Simulation summary

1. FeCu4S4 (space group I-42m), cobalt atom occupying an iron lattice site, 1 in 4: PBEsol electronic DOS in a window of about ±0.4 eV centered on the Fermi energy 0.502 states/eV per atom, spin polarisation near the Fermi level 11.07 %, total magnetization of the cell 15.08 μ_B, maximum site-projected spin moment 2.913 μ_B
2. ScAgGe (space group P-62m): PBEsol electronic DOS in a window of about ±0.4 eV centered on the Fermi energy 0.249 states/eV per atom